Simulation summary

Within r2SCAN+rVV10, orthorhombic magnesium cyanamide (MgCN2) [Pnma] is found to have a ΔH_f of -0.77 eV atom⁻¹. When MgCN2 (R-3m) is measured, the formation enthalpy is -252.3 kJ/mol.
Within r2SCAN+rVV10, monoclinic Fe2NbSb (iron niobium antimonide) [P2_1/c] is found to have a ΔH_f of 0.14 eV atom⁻¹.
Within DFT (r2SCAN), orthorhombic HfMoMnCo3Zn2 [Pmm2] is found to have a ΔH_f of -0.07 eV atom⁻¹.
Within r2SCAN+rVV10, monoclinic CoGeS4 [C2/m] is found to have a ΔH_f of -0.36 eV atom⁻¹.
Within r2SCAN+U, CaCrO3 [Pnma] is found to have a ΔH_f of -2.64 eV atom⁻¹.
orthorhombic Mn-Co-Ga compound Mn2Co3Ga3 [Fmmm] was studied in DFT (r2SCAN), where its ΔH_f equals -0.17 eV atom⁻¹.
Pt4Ge [P-421c] was studied in DFT (r2SCAN), where its ΔH_f equals -0.15 eV atom⁻¹.
Within r2SCAN+U+rVV10, Bi2NiO5 [P21/c] is found to have a ΔH_f of -1.16 eV atom⁻¹.
Within r2SCAN+rVV10, monoclinic ScIrSbTe5 [C2/m] is found to have a ΔH_f of -0.56 eV atom⁻¹.
Within DFT (r2SCAN), orthorhombic La-Ni compound La3Ni4 [Cmcm] is found to have a ΔH_f of -0.27 eV atom⁻¹.
Within DFT (r2SCAN), GaSi2 [Imm2] is found to have a ΔH_f of 0.19 eV atom⁻¹.
InSbO3 [Pnma] was studied in r2SCAN+rVV10, where its ΔH_f equals -1.57 eV atom⁻¹.